Within rSCAN, InAlNAs (R3m, #160) is found to have a density of states within about 0.2 eV of the Fermi level of 0.082 states/eV per atom.

Within DFT-r2SCAN, BaLaTi2N5 (P4/mmm, #123) is found to have a density of states within about 0.2 eV of the Fermi level of 0.587 states/eV per atom.

Ti4Ru3Al (Pmmm, #47) was studied in DFT-PBEsol, where its density of states within about 0.2 eV of the Fermi level equals 0.471 states/eV per atom.

Within DFT-PBEsol, SrAuGe2 (Cmcm, #63) (ε_biax = -1% in the (001) plane) is found to have a density of states within about 0.2 eV of the Fermi level of 0.379 states/eV per atom, an energy relative to the unstrained cell of 0.856 meV/atom and a mean in-plane stress, positive in tension of -0.627 GPa.

Within DFT-PBEsol, U2PtC2 (I4/mmm, #139) is found to have a density of states within about 0.2 eV of the Fermi level of 1.770 states/eV per atom, a spin polarisation near the Fermi level of 65.64 %, a shear modulus (Hill average) of 55.39 GPa, a Young's modulus (Hill average) of 151.2 GPa, an elastic constant C11 of 231.2 GPa and an elastic constant C12 of 174.3 GPa.

Within LAK, HNiS2 (Pmn21, #31) is found to have a density of states within about 0.2 eV of the Fermi level of 0.187 states/eV per atom.

VB4 (Immm) (on the lattice of NbB4) was studied in SCAN, where its density of states within about 0.2 eV of the Fermi level equals 0.373 states/eV per atom.

Within MS2, TaCu (Pm-3m) is found to have a density of states within about 0.2 eV of the Fermi level of 0.430 states/eV per atom.

Within DFT-HSE06, V2W7 (P-3m1, #164) is found to have a density of states within about 0.2 eV of the Fermi level of 0.298 states/eV per atom.

TlSb2 (P6/mmm) was studied in PBEsol+SOC, where its density of states within about 0.2 eV of the Fermi level equals 0.507 states/eV per atom.

Within DFT-r2SCAN, Co3Ga (Cmcm, #63) (ferromagnetically ordered) is found to have a density of states within about 0.2 eV of the Fermi level of 0.474 states/eV per atom, a spin polarisation near the Fermi level of -30.77 % and a largest spin moment on one atom of 1.815 μB.

Within r2SCAN+rVV10, MnCrF6 (R-3, #148) is found to have a density of states within about 0.2 eV of the Fermi level of 0.680 states/eV per atom, a spin polarisation near the Fermi level of 100 % and a largest spin moment on one atom of 3.642 μB.

Within DFT-r2SCAN, TiNbN2 (R-3m) is found to have a density of states within about 0.2 eV of the Fermi level of 0.413 states/eV per atom and a mean Fermi velocity of 7.313 10⁵ m/s.

Within DFT-PBEsol, ZnInF6 (R-3, #148) is found to have a density of states within about 0.2 eV of the Fermi level of 1.054 states/eV per atom.

Si5GeC4 (Imm2, #44) (-2% axial strain in the [100] direction) was studied in LAK, where its density of states within about 0.2 eV of the Fermi level equals 0.082 states/eV per atom.

Within BEEF-vdW, EuRh2 (Fd-3m) (-3.6% biaxial strain in the (001) plane, other dimensions held) is found to have a density of states within about 0.2 eV of the Fermi level of 2.436 states/eV per atom, a spin polarisation near the Fermi level of 75.00 %, a largest spin moment on one atom of 6.495 μB, an energy relative to the unstrained cell of 45.64 meV/atom and a mean in-plane stress, positive in tension of -11.51 GPa.

TiFe2Si3 (Cmmm) was studied in DFT-PBEsol, where its density of states within about 0.2 eV of the Fermi level equals 0.659 states/eV per atom, its shear modulus (Hill average) equals 85.16 GPa, its Young's modulus (Hill average) equals 219.2 GPa, its Poisson's ratio (Hill average) equals 0.287, its longitudinal speed of sound in a polycrystal equals 7.611 km/s and its transverse speed of sound in a polycrystal equals 4.162 km/s.

Within DFT-PBEsol, LaZn2GaAl (Imm2, #44) (ε_biax = -0.5% in the (001) plane) is found to have a density of states within about 0.2 eV of the Fermi level of 0.281 states/eV per atom, an energy relative to the unstrained cell of 0.404 meV/atom and a mean in-plane stress, positive in tension of -0.565 GPa.

Within rMS-RPBEl, Nb5Pt2 (I4/mmm, #139) is found to have a density of states within about 0.2 eV of the Fermi level of 0.913 states/eV per atom.

lithium thioantimonate (I4/mmm, #139) (pressure: 4.5 GPa) was studied in DFT-HSE06 (remark: doubtful: the average over energy may be far from the value at the Fermi level itself, and can even change the other way), where its density of states within about 0.2 eV of the Fermi level equals 0.230 states/eV per atom.

Within DFT-r2SCAN, La4PtCu2Pd (Pmm2, #25) is found to have a density of states within about 0.2 eV of the Fermi level of 0.903 states/eV per atom.

Cu2FeAlO4 (P-3m1, #164) was studied in WC, where its density of states within about 0.2 eV of the Fermi level equals 0.436 states/eV per atom, its spin polarisation near the Fermi level equals -99.59 % and its largest spin moment on one atom equals 1.008 μB.

Within DFT-r2SCAN, Ta3NbRu4 (I4/mmm, #139) (+0.8% axial strain in the [110] direction) is found to have a density of states within about 0.2 eV of the Fermi level of 0.781 states/eV per atom, an energy relative to the unstrained cell of 1.116 meV/atom and a uniaxial stress, positive in tension of 2.767 GPa.

gray arsenic (R-3m, #166) was studied in DFT (LDA) (remark: doubtful: the k-mesh, or the interpolation on it, may be too coarse), where its density of states within about 0.2 eV of the Fermi level equals 0.112 states/eV per atom.

TaNbC2 (P-3m1, #164) (pressure: 16 GPa) was studied in DFT-r2SCAN (remark: doubtful), where its density of states within about 0.2 eV of the Fermi level equals 0.438 states/eV per atom.

Within DFT-r2SCAN, Zr4PtCu (I422, #97) (ε_biax = +2% in the (100) plane) is found to have a density of states within about 0.2 eV of the Fermi level of 0.987 states/eV per atom, an energy relative to the unstrained cell of 5.839 meV/atom and a mean in-plane stress, positive in tension of 2.385 GPa.

Ru4Ni5 (I4/m, #87) (in the Fe4Ni5 lattice) was studied in DFT-PBEsol, where its density of states within about 0.2 eV of the Fermi level equals 1.561 states/eV per atom.

Within SCAN, HfNb2In (P4/mmm) is found to have a density of states within about 0.2 eV of the Fermi level of 0.918 states/eV per atom.

Within DFT-r2SCAN, VPt4Si5 (P3m1, #156) (ε_biax = +2.4% in the (0001) plane) is found to have a density of states within about 0.2 eV of the Fermi level of 0.329 states/eV per atom, an energy relative to the unstrained cell of 17.55 meV/atom and a mean in-plane stress, positive in tension of 7.122 GPa.

Within DFT-PBEsol, Co3AuNi4 (Cm) is found to have a density of states within about 0.2 eV of the Fermi level of 1.211 states/eV per atom, a spin polarisation near the Fermi level of -73.52 % and a largest spin moment on one atom of 1.788 μB.

Within DFT (LDA), ZrNbO4 (R-3m, #166) is found to have a density of states within about 0.2 eV of the Fermi level of 1.033 states/eV per atom.

PdNiSn4 (P4/mmm, #123) (+2.25% axial strain in the [001] direction) was studied in BLYP, where its density of states within about 0.2 eV of the Fermi level equals 0.500 states/eV per atom, its energy relative to the unstrained cell equals 2.808 meV/atom and its uniaxial stress, positive in tension equals 1.486 GPa.